r2SCAN meta-GGA predicts that InAl3O6 (R3) has a magnetic moment of 0.00 Bohr magnetons per atom. r2SCAN meta-GGA gives K2GdBr5 (Pnma) a compression modulus of 19 GPa. r²SCAN+rVV10 gives IrBe2Al (Fm-3m) a heat of formation of -0.41 eV per atom. the study of a defect (r²SCAN+rVV10, against HSE06's band edges) predicts that interstitial H in 2H-LiTaS2 (P63/mmc) has a ΔEf of the defect at midgap under optimal growth conditions for its formation of 1.58 eV and a defect formation energy of interstitial hydrogen in the +1 charge state for EF at the top of the valence band of 0.94 eV. r2SCAN meta-GGA predicts that Sc4Mg11Si (P21/m) has a modulus of elasticity in shear of 26 GPa and an E-modulus of 65 GPa. r2SCAN meta-GGA gives KCaBiF6 (Cmcm) a modulus of elasticity in shear of 31 GPa and an E-modulus of 81 GPa. r²SCAN+rVV10 gives MgAl2Ge4As2Te2 (P-3m1) a calculated density of 4.71 g/cm^3, an energy above the convex hull of competing phases of 53 meV per atom, a cohesion energy of 3.71 eV per atom and a DOS at EF of 0.09 per eV per atom. r2SCAN meta-GGA predicts that the (11-21) surface of BaPtAu4 (P-6m2) has a surface energy σ of 0.89 J/m2. r2SCAN meta-GGA predicts that the (10-10) surface plane of Ge3Si (P3m1) (remark: may be polar) has a surface energy σ of 1.06 J/m2. HSE06 hybrid DFT predicts that La2WO6 (P212121) has a magnetic moment of 0.00 Bohr magnetons per atom. a fit to the RPA's screening (on r²SCAN's bands) gives Mg2Sn3O8 (R-3m) an inverse screening length of 1.40 Å⁻¹. r2SCAN meta-GGA gives LiY9W4O24 (P-1) a compression modulus of 138 GPa. r²SCAN+rVV10 gives Pb3SnTe4 (Pmm2) a modulus of elasticity in shear of 24 GPa and an E-modulus of 61 GPa. r2SCAN meta-GGA gives Ca13Bi3Se4I9 (R3) a heat of formation of -1.75 eV per atom. r2SCAN meta-GGA predicts that Ca4NiAu7 (P1) has a magnetic moment of 0.00 Bohr magnetons per atom. r²SCAN+rVV10 predicts that ZnTeO3 (Pnma) has a magnetic moment of 0.00 Bohr magnetons per atom. r²SCAN+rVV10 gives β-PbO2 (P42/mnm) a heat of formation of -1.03 eV per atom. In experiments on it, the formation enthalpy is -277.4 kJ/mol (plattnerite, 298.15 K). r2SCAN meta-GGA gives Mn3Sc4Cr2O12 (I41/amd) a volume per atom of 11.7 Å^3/atom. r2SCAN meta-GGA predicts that Mn4Al5Pb (P4/nmm) has a compression modulus of 61 GPa. r2SCAN meta-GGA predicts that LuZrBe2Si2 (P-3m1) has an average vacancy-set energy of 2.69 eV. r2SCAN meta-GGA gives the (001) surface plane of Sr4Ti3GeO12 (P4/mnc) a surface energy σ of 1.23 J/m2. r²SCAN+rVV10 gives Na4Ag2MnCl8 (Pmmm) a calculated density of 3.20 g/cm^3, an energy above the convex hull of competing phases of 12 meV per atom and a cohesion energy of 3.30 eV per atom. r²SCAN+rVV10 predicts that CoNi24Bi15S16 (Pm) has a heat of formation of -0.30 eV per atom. r2SCAN meta-GGA predicts that Na2Sr3(O2)4 (C2/m) has a position of the hole polaron level relative to the valence band edge of 2.60 eV and a self-trapping energy for holes of 1.08 eV.